Calculated properties

We ran PBEsol on KLaC₂O₆ (Cm) and found that its formation enthalpy is -2.21 eV atom⁻¹. We ran PBEsol on CsCd4As3 (R-3m) and found that its formation enthalpy is -0.22 eV atom⁻¹. We ran vdW-DF-C09 on HfZr₂TiN₂ (Amm2) (remark: doubtful: it includes the strain energy of another functional's geometry) and found that its formation enthalpy is -1.55 eV atom⁻¹. We ran PET-MAD-S 1.6 (machine-learned potential) on 3C-gallium(III) phosphide and found that its formation enthalpy is -0.52 eV atom⁻¹. Experimentally, it has a formation enthalpy of -102 kJ/mol (cubic).